crystal, case, functional, remark, ΔE_uptake of the ligand [eV]
α-AlF3 (01-12) surface with one additional AlF3 unit on it, "reaction Al(acac)2* + F* + Sn(acac)2(g) → Al(acac)3* + SnF(acac)(g) at the added Al atom (originally bonded to 5 F), A = 1.92 nm² per surface cell", r2SCAN+rVV10, not checked against measurements; a state may be metastable; crowded by its periodic images, -0.41
fivefold site of ScF3(100), "reaction Sc* + F* + SiBr4(g) → ScBr* + SiFBr3(g) at a top Sc atom (originally bonded to 5 F), A = 1.62 nm² per surface cell", RPBE//r2SCAN+rVV10, not checked against measurements, -0.18
HfF4(100) with one added HfF4 unit, "reaction Hf* + F* + SiBr4(g) → HfBr* + SiFBr3(g) at the added Hf atom (originally bonded to 6 F), 1.52 nm² cell", r2SCAN+rVV10, not checked against measurements, -0.28
F-covered bixbyite In2O3(111) with 3.4 F atoms per nm², "reaction In* + F* + Al(CH3)3(g) → In(CH3)* + AlF(CH3)2(g) at a top In atom (originally bonded to 3 O and 3 F), A = 1.78 nm² per surface cell", rev-vdW-DF2//r2SCAN+rVV10, not checked against measurements; a state may be metastable, -0.21
CuCl2(001) surface, "reaction Cu(CH3CN)* + CH3CN(g) → Cu(CH3CN)2* at a top Cu atom (originally bonded to 4 Cl), A = 1.67 nm² per surface cell", rev-vdW-DF2//r2SCAN+rVV10, not checked against measurements; a lower magnetic state may exist; a state may be metastable; another spin state is close in energy; includes a change of distant moments; its electronic state is in doubt, -0.56
ZrF4 (amorphous), "reaction Zr(hfac)* + F* + Hhfac(g) → Zr(hfac)2* + HF(g) at a top Zr atom (originally bonded to 6 F), A = 1.39 nm² per surface cell", HSE06-D3(BJ)//r2SCAN+rVV10, not checked against measurements; crowded by its periodic images; one site of one small amorphous model, -0.28
HfF4(100) with an extra HfF4 formula unit, "reaction HfCl* + F* + HCl(g) → HfCl2* + HF(g) at the added Hf atom (originally bonded to 6 F), A = 1.52 nm² per surface cell", rev-vdW-DF2//r2SCAN+rVV10, not checked against measurements, 0.38
"β-Si3N4(0001) (θ_F = 6.0 nm⁻², θ_NH = 6.0 nm⁻²)", "reaction Si* + F* + SiCl4(g) → SiCl* + SiFCl3(g) at a top Si atom (originally bonded to 3 N and 1 F), A = 1.50 nm² per surface cell", HSE06-D3(BJ)//r2SCAN+rVV10, not checked against measurements, 0.05
m-ZrO2(-111) fluorinated to 18.0 F per nm², "reaction Zr* + THF(g) → Zr(THF)* at a top Zr atom (originally bonded to already come out onto the surface, 6.4 Å from its site, and has 6 F), with surface reconstruction, 1.33 nm² surface cell", RPBE//r2SCAN+rVV10, "not checked against measurements; includes a rearrangement of the surface; the surface has many rebuilt forms, and lower ones may exist; the surface is metastable, as it has a lower form", -0.04
bare NiO(100), "reaction Ni(acac)* + Hacac(g) → Ni(acac)2* + H* (on O) at a top Ni atom (originally bonded to 5 O), 1.38 nm² cell", rev-vdW-DF2//r2SCAN+rVV10, not checked against measurements; crowded by its periodic images, -1.19
amorphous Al2O3 with an unpassivated surface, "reaction AlCl3* + CO(g) → AlCl3(CO)* at a top Al atom (originally bonded to 3 O), A = 1.11 nm² per surface cell", ωB97M-V//r2SCAN+rVV10, not checked against measurements; a state may be metastable; one patch of a glass that a learned potential made, -0.04
MgCl2(10-14), "reaction MgI* + Cl* + HI(g) → MgI2* + HCl(g) at a top Mg atom (originally bonded to 5 Cl), 1.56 nm² cell", rev-vdW-DF2//r2SCAN+rVV10, not checked against measurements, 0.19
"fluorinated β-Ga2O3(010), θ(F) = 11.6 nm⁻²", "reaction Ga(SCH3)* + F* + CH3SH(g) → Ga(SCH3)2* + HF(g) at a top Ga atom (originally bonded to 3 F and 2 O), A = 1.37 nm² per surface cell", RPBE//r2SCAN+rVV10, "not checked against measurements; a state may be metastable; the surface is metastable, as it has a lower form", 0.20
YF3(010) surface, "reaction Y(acac)* + F* + Hacac(g) → Y(acac)2* + HF(g) at a top Y atom (originally bonded to 8 F), A = 1.66 nm² per surface cell", rev-vdW-DF2//r2SCAN+rVV10, not checked against measurements; a state may be metastable, 0.19
CoCl2(10-14) surface, "reaction Co* + THF(g) → Co(THF)* at a top Co atom (originally bonded to 5 Cl), A = 1.49 nm² per surface cell", r2SCAN+rVV10, not checked against measurements, -1.02
δ-phase ZnCl2(100), "reaction Zn* + CH3CN(g) → Zn(CH3CN)* at a top Zn atom (originally bonded to 4 Cl), A = 1.82 nm² per surface cell", r2SCAN+rVV10, not checked against measurements, -0.49
m-ZrO2(-111) fluorinated to 18.0 F per nm², "reaction Zr(OCH3)2* + F* + CH3OH(g) → Zr(OCH3)3* + HF(g) at a top Zr atom (originally bonded to already come out onto the surface, 6.4 Å from its site, and has 6 F), with surface reconstruction, 1.33 nm² surface cell", RPBE//r2SCAN+rVV10, "not checked against measurements; includes a rearrangement of the surface; the surface has many rebuilt forms, and lower ones may exist; the surface is metastable, as it has a lower form", 0.50
InF3(01-12) surface, "reaction In* + F* + HCl(g) → InCl* + HF(g) at a top In atom (originally bonded to 6 F), A = 1.17 nm² per surface cell", ωB97M-V//r2SCAN+rVV10, not checked against measurements, -0.33
bare monoclinic HfO2(-111), "reaction Hf* + CF3COOH(g) → Hf(CF3COO)* + H* (on O) at a top Hf atom (originally bonded to 6 O), 1.31 nm² cell", r2SCAN+rVV10, not checked against measurements, -3.07
bare (111) facet of Cu2O, "reaction Cu* + CH3COOH(g) → Cu(CH3COO)* + H* (on O) at a top Cu atom (originally bonded to 1 O), A = 1.24 nm² per surface cell", HSE06-D3(BJ)//r2SCAN+rVV10, not checked against measurements; a state may be metastable; another spin state is close in energy; its electronic state is in doubt, -0.49
Co(0001) carrying one adatom, "reaction CoCl2* + PMe3(g) → CoCl2(PMe3)* at the added Co atom (originally bonded to 3 Co), A = 1.31 nm² per surface cell", RPBE//r2SCAN+rVV10, not checked against measurements; a state may be metastable, -0.91
NiCl2(10-14) surface, "reaction Ni(N2H4)* + N2H4(g) → Ni(N2H4)2* at a top Ni atom (originally bonded to 5 Cl), A = 1.44 nm² per surface cell", r2SCAN+rVV10, not checked against measurements, -1.77
MnCl2(10-14) surface, "reaction Mn* + Cl* + Hhfac(g) → Mn(hfac)* + HCl(g) at a top Mn atom (originally bonded to 5 Cl), A = 1.58 nm² per surface cell", ωB97M-V//r2SCAN+rVV10, not checked against measurements, 0.25
"AlN(0001), with three F for every four top Al atoms", "reaction AlCl* + F* + SiCl4(g) → AlCl2* + SiFCl3(g) at a top Al atom (originally bonded to 3 N and 3 F), A = 1.33 nm² per surface cell", RPBE//r2SCAN+rVV10, not checked against measurements; the polar slab has an unscreened field, -0.39